{"formula": "alpha-germanium", "case": "Au_Ge, at the measured lattice, charge -1, atom: Ge with 3 Ge at 2.41 to 2.47 Å and 1 Au at 2.45 Å, 2.5 Å from the defect", "xc": "DFT (r2SCAN)", "remark": "the ground state's spin is unsure", "ground-state Bader charge of Ge [e]": 0.20, "shift in the QTAIM atomic charge of Ge from its value in the defect-free crystal [e]": 0.20}